Q: What does SevenNet-l3i5 (machine-learned potential) give for FeZnSn2O6 [R3]?
A: The shear modulus (Hill average) is 27.36 GPa, the Young's modulus (Hill average) is 76.67 GPa, the elastic constant C11 is 232.0 GPa, the elastic constant C12 is 125.1 GPa, the elastic constant C13 is 80.18 GPa and the elastic constant C33 is 162.8 GPa.

Task: estimate the SevenNet-0 (machine-learned potential) result for CaLaIr2 [Fm-3m, #225] (remark: doubtful: the cell is unstable against strain in DFT).
Answer: shear modulus (Hill average) 17.46 GPa, Young's modulus (Hill average) 49.35 GPa, elastic constant C11 108.0 GPa, elastic constant C12 88.46 GPa, elastic constant C44 25.78 GPa and Poisson's ratio (Hill average) 0.413

Task: estimate the PET-OMAD-S (machine-learned potential) result for Ba2AuAs [R-3m, #166].
Answer: shear modulus (Hill average) 11.63 GPa, Young's modulus (Hill average) 30.15 GPa, energy relative to the Fm-3m structure 62.52 meV/atom, Poisson's ratio (Hill average) 0.296, longitudinal speed of sound in a polycrystal 2.524 km/s and transverse speed of sound in a polycrystal 1.358 km/s

Task: estimate the SG4 result for K2GaF5 [P4/mmm, #123].
Answer: shear modulus (Hill average) 10.93 GPa, Young's modulus (Hill average) 28.46 GPa, elastic constant C11 40.54 GPa, elastic constant C12 4.59 GPa and elastic constant C13 11.36 GPa

Task: estimate the PBEsol result for Sr2ZrPbO6 [R3].
Answer: shear modulus (Hill average) 58.46 GPa, Young's modulus (Hill average) 152.8 GPa, elastic constant C11 249.1 GPa, elastic constant C12 116.8 GPa, elastic constant C13 86.13 GPa and elastic constant C33 155.5 GPa

Task: estimate the PET-MAD-S 1.6 (machine-learned potential) result for TaAlRu3 [Cmcm].
Answer: shear modulus (Hill average) 123.8 GPa, Young's modulus (Hill average) 316.5 GPa, Poisson's ratio (Hill average) 0.278, longitudinal speed of sound in a polycrystal 5.848 km/s, transverse speed of sound in a polycrystal 3.242 km/s and elastic Debye temperature 441.8 K

Q: What does PBEsol give for MgHg2Se3 [P63mc, #186]?
A: The shear modulus (Hill average) is 13.34 GPa, the Young's modulus (Hill average) is 36.70 GPa, the elastic constant C11 is 69.14 GPa, the elastic constant C12 is 44.31 GPa, the elastic constant C13 is 35.34 GPa and the elastic constant C33 is 76.03 GPa.

Task: estimate the PET-MAD-S 1.6 (machine-learned potential) result for Ba4H4IBr3 [I4mm].
Answer: shear modulus (Hill average) 16.85 GPa, Young's modulus (Hill average) 42.39 GPa, elastic constant C11 63.69 GPa, elastic constant C12 13.82 GPa, elastic constant C13 20.97 GPa and elastic constant C33 33.07 GPa

Q: What does SevenNet-l3i5+D3(BJ) (machine-learned potential) give for Ca2HFCl2 [P-4m2, #115]?
A: The shear modulus (Hill average) is 27.05 GPa, the Young's modulus (Hill average) is 69.06 GPa, the elastic constant C11 is 99.42 GPa, the elastic constant C12 is 32.18 GPa, the elastic constant C13 is 39.13 GPa and the elastic constant C33 is 57.44 GPa.

Q: What does PBEsol give for In6P2As3Sb [Pmm2]?
A: The shear modulus (Hill average) is 26.88 GPa, the Young's modulus (Hill average) is 69.54 GPa, the Poisson's ratio (Hill average) is 0.294, the Vickers hardness (empirical estimate) is 4.059 GPa, the longitudinal speed of sound in a polycrystal is 4.134 km/s and the transverse speed of sound in a polycrystal is 2.234 km/s.

Q: What does PET-OMat-S (machine-learned potential) give for ScNiF6 [R-3] (remark: doubtful: the cell is unstable against strain in DFT)?
A: The shear modulus (Hill average) is 30.44 GPa, the Young's modulus (Hill average) is 64.69 GPa, the Poisson's ratio (Hill average) is 0.062, the longitudinal speed of sound in a polycrystal is 4.464 km/s, the transverse speed of sound in a polycrystal is 3.050 km/s and the elastic Debye temperature is 412.4 K.

Q: What does MACE-MPA-0 (machine-learned potential) give for K2SrMgBi2 [P-4m2, #115]?
A: The shear modulus (Hill average) is 9.09 GPa, the Young's modulus (Hill average) is 23.43 GPa, the elastic constant C11 is 32.72 GPa, the elastic constant C12 is 9.35 GPa, the elastic constant C13 is 13.31 GPa and the elastic constant C33 is 29.36 GPa.

Task: estimate the PET-OMAD-S (machine-learned potential) result for ordered Mg0.5Zn0.5S0.625Se0.375 [R3m, #160].
Answer: shear modulus (Hill average) 21.27 GPa, Young's modulus (Hill average) 57.01 GPa, elastic constant C11 91.10 GPa, elastic constant C12 45.60 GPa, elastic constant C13 38.36 GPa and elastic constant C33 108.1 GPa

Task: estimate the PET-OMAD-S (machine-learned potential) result for NbCu2Al3 [P4/mmm].
Answer: shear modulus (Hill average) 42.92 GPa, Young's modulus (Hill average) 115.5 GPa, elastic constant C11 186.1 GPa, elastic constant C12 79.88 GPa, elastic constant C13 116.3 GPa and elastic constant C33 132.2 GPa

Task: estimate the SevenNet-l3i5 (machine-learned potential) result for FeLa2TiO6 [P21/c].
Answer: shear modulus (Hill average) 46.51 GPa, Young's modulus (Hill average) 125.1 GPa, Poisson's ratio (Hill average) 0.345, longitudinal speed of sound in a polycrystal 5.631 km/s, transverse speed of sound in a polycrystal 2.740 km/s and elastic Debye temperature 391.8 K

Q: What does PET-MAD-S 1.6 (machine-learned potential) give for In2Al5As5Sb2 [R3m, #160]?
A: The shear modulus (Hill average) is 30.59 GPa, the Young's modulus (Hill average) is 78.21 GPa, the elastic constant C11 is 105.3 GPa, the elastic constant C12 is 38.39 GPa, the elastic constant C13 is 31.24 GPa and the elastic constant C33 is 117.3 GPa.

Task: estimate the PET-MAD-S 1.6 (machine-learned potential) result for Be3Zn3SeTe5 [P3m1, #156].
Answer: shear modulus (Hill average) 31.13 GPa, Young's modulus (Hill average) 77.94 GPa, elastic constant C11 94.17 GPa, elastic constant C12 34.09 GPa, elastic constant C13 23.96 GPa and elastic constant C33 119.3 GPa

Q: What does MACE-MPA-0 (machine-learned potential) give for Co5Al4Ge [P4/mmm, #123]?
A: The shear modulus (Hill average) is 101.2 GPa, the Young's modulus (Hill average) is 258.2 GPa, the elastic constant C11 is 289.3 GPa, the elastic constant C12 is 147.7 GPa, the elastic constant C13 is 140.0 GPa and the elastic constant C33 is 296.3 GPa.

Task: estimate the PBEsol result for ordered Cd0.5Hg0.25Zn0.25Se [Cm, #8].
Answer: shear modulus (Hill average) 17.38 GPa, Young's modulus (Hill average) 47.12 GPa, Poisson's ratio (Hill average) 0.356, longitudinal speed of sound in a polycrystal 3.519 km/s, transverse speed of sound in a polycrystal 1.666 km/s and elastic Debye temperature 186.6 K

Q: What does PET-OMAD-S (machine-learned potential) give for WRu5 [P-62m, #189]?
A: The shear modulus (Hill average) is 156.9 GPa, the Young's modulus (Hill average) is 404.6 GPa, the elastic constant C11 is 524.9 GPa, the elastic constant C12 is 215.8 GPa, the elastic constant C13 is 202.6 GPa and the elastic constant C33 is 592.0 GPa.

Task: estimate the MACE-MPA-0 (machine-learned potential) result for RhCu2Al4 [I4/mmm, #139].
Answer: shear modulus (Hill average) 53.22 GPa, Young's modulus (Hill average) 140.8 GPa, elastic constant C11 188.4 GPa, elastic constant C12 92.72 GPa, elastic constant C13 118.3 GPa and elastic constant C33 158.6 GPa

Q: What does MACE-MPA-0 (machine-learned potential) give for HfAg2Au [I4/mmm, #139]?
A: The shear modulus (Hill average) is 32.77 GPa, the Young's modulus (Hill average) is 90.35 GPa, the elastic constant C11 is 154.9 GPa, the elastic constant C12 is 121.4 GPa, the elastic constant C13 is 106.1 GPa and the elastic constant C33 is 143.6 GPa.

Task: estimate the PBEsol result for Ra2ZrSnO6 [Fm-3m, #225].
Answer: shear modulus (Hill average) 93.89 GPa, Young's modulus (Hill average) 234.4 GPa, elastic constant C11 280.4 GPa, elastic constant C12 92.72 GPa and elastic constant C44 93.91 GPa

Task: estimate the EAM (force field) result for Ni5Al2 [R-3m].
Answer: shear modulus (Hill average) 35.92 GPa, Young's modulus (Hill average) 97.85 GPa, elastic constant C11 203.9 GPa, elastic constant C12 90.67 GPa, elastic constant C13 62.83 GPa and elastic constant C33 223.7 GPa